hybrid DFT (HSE06) gives an interstitial Rh atom in alpha-gallium(III) nitride (charge 0, spin 1/2, about C1 symmetry, nucleus: N with 3 Ga at 1.85 to 2.10 Å and 1 Rh at 1.92 Å, 1.92 Å from the atom with the most spin) a ¹⁴N HFC principal value Aii (lowest in magnitude) of -2.68 MHz, an intermediate-magnitude principal value of the ¹⁴N hyperfine tensor of -3.02 MHz, a largest-magnitude principal component of the nitrogen-14 hyperfine interaction of 35.6 MHz and a core polarisation term of the ¹⁴N isotropic HFCC of -13.0 MHz.

hybrid DFT (HSE06) predicts that Ca on Al's site next to Si on Al's site in wurtzite AlN (P63mc) (charge +1, spin 1/2, about C1 symmetry, nucleus: N with 4 Al at 1.86 to 1.90 Å, 2.79 Å from the atom with the most spin) has a ¹⁴N HFC principal value Aii (lowest in magnitude) of 0.47 MHz, an intermediate-magnitude principal value of the ¹⁴N hyperfine tensor of 0.49 MHz, a largest-magnitude principal component of the nitrogen-14 hyperfine interaction of 10.0 MHz and a core polarisation term of the ¹⁴N isotropic HFCC of -3.02 MHz.